compound, space group, case, method, remark, result
As4SeS3Cl4, Cm, -, rSCAN, -, direction-averaged hole mass mh (harmonic mean) 1.745 m_0
YScIn2N4, R3m, uniaxial strain ∥ [0001]: -1%, GGA-PBEsol, -, E(ε) − E(0) 1.214 meV atom⁻¹; uniaxial stress σ (positive in tension) -3.004 GPa
Cu2ZnGeTe4, I-42m, -, r²SCAN, without LO-TO splitting, ω_max(Γ) 223 cm⁻¹
MgY4Zn2Al, R-3m, -, GGA-PBEsol, -, "second-order elastic constant C33 126.3 GPa; second-order elastic constant C44 26.83 GPa; ν (Hill average) 0.276; speed of sound (longitudinal, polycrystalline) 4.577 km s⁻¹; aggregate shear-wave velocity VS 2.547 km s⁻¹; θD^el 296.0 K"
tantalum diphosphide, P-1, -, SCAN, -, calculated electronic band gap 0.0 eV
LaRh2Zn2B, P4/mmm, -, mBEEF, -, enthalpy of formation -0.6 eV/atom
CaGa2SiP4, I-42m, -, r2SCAN+D4, -, me* 0.14 m_0
MoSnS2Te2, C2, -, HSE, -, mean Mo-site bond distance (CN = 2) 2.169 angstrom
ZrPt2SSe5, P3m1, uniaxial strain ∥ [0001]: +0.75%, GFN1-xTB (tight binding), doubtful: it relaxed to a cell whose proportions differ from the given one's by over 8%; without LO-TO splitting, ω_max(Γ) 262 cm⁻¹
SrMg2P2, I4/mmm, -, Hartree-Fock, -, calculated Eg (direct) 7.372 eV
magnesium indium selenide, I-42m, -, MACE-MPA-0+D3(BJ) (machine-learned potential), -, enthalpy of formation -0.7 eV/atom
ScInSe2, P63/mmc, -, GW (G₀W₀@HSE06), -, calculated Eg (direct) 2.258 eV
CaMn2As2, P-3m1, +3% biaxial strain in the (0001) plane, SevenNet-l3i5 (machine-learned potential), not the ground state, volume 20 Å³/atom
SrCuO6I, P312, -, r²SCAN, without LO-TO splitting, ω_max(Γ) 706 cm⁻¹
NbWO5, Amm2, with the lattice vectors of RuWO5, HISS+SOC, -, calculated electronic band gap 0.0 eV
IrAg2CuAl4, P3m1, uniaxial strain ∥ [11-20]: +1.6%, HSE, -, calculated electronic band gap 0.0 eV
Ti3ZnC, Pm-3m, -, PET-OMat-S (machine-learned potential), -, bulk modulus B0 144 GPa
FeC2N2S2, P-1, -, Hartree-Fock, -, net magnetic moment μ 0.0 μ_B/atom
CoCrN2, P63mc, with the lattice vectors of CoMoN2, PET-OMat-S (machine-learned potential), -, wavenumber of the lowest-lying optical phonon at the Brillouin zone centre (negative if imaginary) 69.75 cm⁻¹
LiLa2AuO2Te2, P-4m2, -, GGA-PBEsol, -, bulk modulus B0 67 GPa
HfSiO4, I41/amd, -, HSE, -, calculated Eg (direct) 7.646 eV
AgCuZnPbTe4, I-4, -, r²SCAN, -, volume 31 Å³/atom
SrPtO3, Imma, "biaxial ε∥ = -1%, (100) plane", r²SCAN, without LO-TO splitting, ω_max(Γ) 660 cm⁻¹
Cd2SnPbAs4, I-42m, -, GGA-PBEsol, -, volume 29 Å³/atom
ScTiN, P3m1, -, GGA-PBEsol, -, basal-plane resistivity scaling figure of merit (ρ0λ) 14.95 10⁻¹⁶ Ω m²; ρλ figure of merit for c-axis transport 22.83 10⁻¹⁶ Ω m²
Y3Ru2Au, P4/mmm, uniaxial strain ∥ [100]: +3%, r2SCAN-L, doubtful, E(ε) − E(0) 7.072 meV atom⁻¹
CuSi, Immm, -, HSE, -, enthalpy of formation 0.1 eV/atom
Ni4PtAl5, P4/mmm, -, GGA-PBEsol, -, volume 12 Å³/atom
Sn3Zn3Te5Se, Cm, -, HSE, -, calculated Eg (direct) 0.826 eV; direction-averaged hole mass mh (harmonic mean) 0.213 m_0
Al2SeS, P3m1, -, DD-PBE0, -, calculated Eg (direct) 3.498 eV
ordered Cs0.5Rb0.5ZnI3, Cm, -, HSE, -, calculated electronic band gap 4.2 eV
MoVS3Te, P3m1, -, PBEsol+DMFT, -, largest long-lived d-shell local moment in the paramagnetic state 0.725 Bohr magnetons; largest unscreened (instantaneous) d-shell local moment 1.952 Bohr magnetons; mass enhancement factor 1.672